DFT results

Sc₄Po₃Te in Pm3̄m, cubic
functional: HSE06
calculated band gap: 0.00 eV

Mn₃Pd₄In in I4/mmm, tetragonal, under 8 GPa
functional: PBEsol
remark: not the ground state
N(E) within ~0.2 eV of EF: 0.467 states/eV per atom
spin polarisation in the vicinity of the Fermi level: -32.95 %
max. atomic spin moment ms: 3.782 μB
magnetocrystalline anisotropy energy (MAE, easy axis positive): -0.067 meV atom⁻¹
uniaxial magnetocrystalline anisotropy constant Ku (positive for easy axis): -0.756 MJ/m³
atomic orbital magnetic moment (most magnetic element): 0.013 μB

C15 YCo₂, +1.6% biaxial strain parallel to (111), zero out-of-plane strain
functional: mBEEF
magnetic moment per atom: 0.61 μB per atom
experiment: unstrained YCo2 (amorphous): saturation moment per atom 1.07 μB (per Co atom, extrapolated to 0 K)

FePSe₄ in C2/m, monoclinic
functional: r2SCAN+rVV10
mean atomic volume: 20.4 Å3/atom